{"compound": "LaCo₈P₅", "space_group": "Pmmn", "method": "r2SCAN", "states at the Fermi level per eV per atom of its element (La 5d)": 0.22, "states at the Fermi level per eV per atom of its element (La 4f)": 0.070, "states at the Fermi level per eV per atom of its element (Co 3d)": 0.56, "states at the Fermi level per eV per atom of its element (P 3p)": 0.13}
{"compound": "HgInZrI₆", "space_group": "P312", "method": "r2SCAN+rVV10", "sizes of spin moments (with spin-orbit coupling, In) [μB]": 0.20, "sizes of spin moments (with spin-orbit coupling, Zr) [μB]": 0.24}
{"compound": "Ti₄Ta₂Mo", "space_group": "P-1", "method": "r2SCAN", "elastic constant (C24) [GPa]": -3.1, "elastic constant (C25) [GPa]": 3.3, "elastic constant (C26) [GPa]": -2.1, "elastic constant (C34) [GPa]": 6.0, "elastic constant (C35) [GPa]": 1.3, "elastic constant (C36) [GPa]": 16.2}
{"compound": "Cs₂Te (cesium telluride)", "space_group": "Pnma", "method": "HSE06", "calculated least direct gap [eV]": 2.65, "calculated band gap with spin-orbit coupling [eV]": 2.51, "calculated least direct gap with spin-orbit coupling [eV]": 2.51, "expt.": "band gap = 3.3 eV"}
{"compound": "HoPo (holmium polonide)", "space_group": "Fm-3m", "method": "r2SCAN+rVV10", "interband ε2 (3 eV)": 4.7, "interband ε2 (5 eV)": 12}
{"compound": "HfZrAs", "space_group": "Pnma", "method": "r2SCAN", "mean interband ε2 from 800 to 2500 nm": 29}
{"compound": "CaY₂ZrO₆", "space_group": "R3", "method": "r2SCAN", "calculated least direct gap [eV]": 5.31}
{"compound": "KTl₂UBr₆", "space_group": "R3", "method": "r2SCAN+U", "energy above hull [meV/atom]": 35, "density [g/cm³]": 4.82}
{"compound": "Cs2Li3GaSe4", "space_group": "Ibam", "method": "r2SCAN+rVV10", "band centre from the valence band top (filled shells, Se 4p) [eV]": -1.23}
{"compound": "Sr₂HoPaBi₄", "space_group": "P2/m", "method": "r2SCAN+rVV10", "volume [Å³/atom]": 34.5}
{"compound": "Gd2(CN2)NI", "space_group": "Cmmm", "method": "r2SCAN", "elastic constant (C44) [GPa]": 30.0, "elastic constant (C55) [GPa]": 33.1, "elastic constant (C66) [GPa]": 47.2}
{"compound": "CaRhGa6", "space_group": "P4/mmm", "method": "r2SCAN", "nearest neighbours (Ga–Ga) [Å]": 2.42, "nearest neighbours (Rh–Ga) [Å]": 2.53, "nearest neighbours (Ca–Ga) [Å]": 3.22}